Si dangling bond bonded back to two Si atoms and one O atom near the interface between SiO2 and Si(001), model 3, 0.7 Å into the Si from interface 2, total charge -1, reaction: Si-H + H in a bond of the channel → bare Si + H2 | r2SCAN meta-GGA (remark: one path at one site in one model; the bonds that change differ from those named; more than one step, with one saddle converged; the same calculation in HSE06 missed its lab check) | energy of the transition state relative to the neutral dangling bond alone, H2 in the gas and an electron at the conduction edge of Si: 1.03 eV